With HSE06, we obtain for a Na atom occupying a Li lattice site (Na_Li) in lithium azide (C2/m, monoclinic) (substituted fraction x = 1/12) a calculated max. energy gap near EF of 5.080 eV and a calculated E_gap (HOMO-LUMO) of 5.080 eV.
With r2SCAN+SOC, we obtain for AgCuTl2Cl6 (I4/mmm) a mean density of states in a window of roughly ±0.2 eV centred on EF of 0.188 states/eV per atom.
With HSE06, we obtain for a Si atom occupying a Ga lattice site (Si_Ga) in Sc2ZnGa intermetallic (P4/mmm, tetragonal) (substituted fraction x = 1/8) a mean density of states in a window of roughly ±0.4 eV centred on EF of 0.440 states/eV per atom.
With r2SCAN+D4+SOC, we obtain for ordered Cs0.5Rb0.5SbS2 (C2, monoclinic) a calculated lowest direct band-gap energy E_dir of 2.064 eV.
Calculations on Mg substituting for Ag in NaAgO (Cmme) (1 in 8) with r2SCAN+rVV10 yield a substitution energy of -1.36 eV.
Calculations on a neutral In vacancy (site 5 of 5) in In5GaAs3Sb3 (P3m1) (36-atom cell, from the pure elements) with SevenNet-l3i5 (machine-learned potential) yield a formation enthalpy of 1.84 eV.
Calculations on the (0 1 0) face of KBr2 (potassium bromide) (C2/m, monoclinic) (t_film = 7.4 Å) with HSEsol yield a calculated bandgap of 3.17 eV.
Calculations on an In atom occupying a Zn lattice site (In_Zn) in SrZnCl4 (strontium zinc chloride) (C2/c, monoclinic) (substituted fraction x = 1/4) with WC yield a net spin magnetization integrated over the cell of 1 μB and a largest on-site spin moment of 0.265 μB.
With r2SCAN+SOC, we obtain for the (1 1 0) face of NbWMo3 intermetallic (I4mm, tetragonal) (t_film = 6.7 Å) a work function Φ of 4.68 eV.
With HSE06+D3(BJ), we obtain for a two-dimensional structure of ordered Hf0.25Zr0.5Ti0.25Te2 (P2/m, monoclinic) (1L) a work function Φ of 4.83 eV.
With HISS+SOC, we obtain for a two-dimensional structure of ordered MoS0.6Se1.4 (Cm, monoclinic) (2 layers thick) a calculated lowest direct band-gap energy E_dir of 1.800 eV.
Calculations on w-aluminium nitride with BLYP yield an electron effective mass m* of 0.30 m0.